Computed values

With DFT (PBEsol), we obtain for the point defect V_O⁰ (site 3 of 4) in Mg3Cd3Zn2O8 (space group #12) (32-atom cell, from the pure elements) a defect formation energy of 3.7 eV.
With r2SCAN+rVV10, we obtain for K2CuVSe4 (100) (space group #70) (6.9 Å film) (remark: doubtful: it includes the strain energy of another functional's geometry) a specific surface energy of 0.9 J/m2.
Calculations on MnCoGe (10-10) (space group #194) (10.4 Å film) with PET-OMat-S (machine-learned potential) yield a specific surface energy of 1.8 J/m2.
Calculations on Sc6Ir5 (space group #71) with DFT (PBEsol) yield a near-Fermi-level density of states (DOS, window half-width ≈ 0.4 eV) of 0.418 states/eV per atom, an isotropic shear modulus μ (Hill approximation) of 65.83 GPa, an E_Hill of 172.5 GPa, a Voigt-Reuss-Hill Poisson ratio ν_VRH of 0.310, a longitudinal acoustic velocity (polycrystalline average) of 4.740 km/s and a polycrystalline transverse sound velocity of 2.486 km/s.